PBE gives LaMnCuGe₂ [I-4m2] a theoretical density of 7.06 g/cm³, a formation energy with respect to competing phases of 29 meV atom⁻¹, a cohesive energy (E_coh) of 4.31 eV per atom and an electronic DOS g(EF) of 0.58 per eV per atom. r2SCAN+U gives FeNbF₆ [P-1] a theoretical density of 3.82 g/cm³ and a formation energy with respect to competing phases of 2 meV atom⁻¹.